DFT results

- Si(100)-(2×1), with one Cl on each dimer atom, C atom (in C2H4O; bonded to H, O and C, and to Si of the surface) of reacted MeCHO (inserted into a surface Si-Si bond), coverage 0.85 per nm²: r²SCAN on r²SCAN+rVV10 geometries (remark: other products may be lower) Bader charge of C (ground state) -0.20 e, Bader charge of C (with the core hole, counting its charge) -0.86 e, adsorbate's gain of Bader electrons with the core hole (which overstates the charge transfer) 0.39
- clean AlN(10-10) slab, C atom (bonded to H and 2 C; C-C 1.39 Å) of intact adsorbed pyridine, adsorbed at a surface density of 1.08 × 10¹⁴ per cm²: r²SCAN on r²SCAN+rVV10 geometries Bader charge of C (ground state) -0.14 e
- hydroxylated MgO(111) surface with 13.1 bridging OH groups per nm², C atom (in C2F3O2; bonded to 2 O and C) of the adsorbed product of the step OH* + CF3COOH → O2CCF3* + H2O, adsorbed at a surface density of 1.09 × 10¹⁴ per cm²: r²SCAN on r²SCAN+rVV10 geometries (remark: the product may have lower forms) Bader charge of C (ground state) 1.81 e
- clean amorphous InGaZnO4 surface, C atom (bonded to 3 H and Al, and to In of the surface) of intact adsorbed AlMe3, adsorbed at a surface density of 0.86 × 10¹⁴ per cm²: r²SCAN on r²SCAN+rVV10 geometries (remark: one small patch, and a learned potential made the glass; at best metastable, as a reacted form is lower) Bader charge of C (ground state) -0.67 e, Bader charge of C (with the core hole, counting its charge) -1.34 e, adsorbate's gain of Bader electrons with the core hole (which overstates the charge transfer) 0.22